DFT results

Q: What does GW (G₀W₀@PBE) give for orthorhombic AlB$_2$PAs$_2$ in Imm2?
A: The theoretical smallest direct gap is 1.942 eV.

Task: estimate the r2SCAN result for rhombohedral Cu$_5$S$_4$Te in R3m.
Answer: wavenumber of the lowest-lying optical phonon at the Brillouin zone centre (negative if imaginary) 34.24 cm⁻¹

Task: estimate the HSE06 result for tetragonal MgLuY in I4mm (fixed MgLaY cell).
Answer: theoretical energy band gap 0.00 eV

Task: estimate the r2SCAN+D3(BJ)-ATM+SOC result for monoclinic Ba$_2$SrIn$_2$As$_2$P$_2$ in Cm (remark: doubtful: it includes the strain energy of another functional's geometry).
Answer: ΔE$_{mix}$ vs. C2/m Ba$_2$SrIn$_2$As$_4$ and C2/m Ba$_2$SrIn$_2$P$_4$ 3.533 meV/atom

Task: estimate the rSCAN result for Rb2ZnCl4 in I4/mmm.
Answer: harmonic mean of the directional hole effective masses 0.942 m_e

Task: estimate the HSE06+D3(BJ) result for In2TeS in P1.
Answer: theoretical energy band gap 1.46 eV

Q: What does PET-MAD-S 1.6 (machine-learned potential) give for hexagonal Fr$_6$S$_2$IBr in P$\bar{6}$m2?
A: The wavenumber of the lowest-lying optical phonon at the Brillouin zone centre (negative if imaginary) is -37.35 cm⁻¹.

Task: estimate the LDA result for Y3Ir2Zn in P4/mmm (on the lattice of Y3Ir2Au) (remark: doubtful).
Answer: mean density of states in a window of roughly ±0.2 eV centred on E$_F$ 0.517 states/eV per atom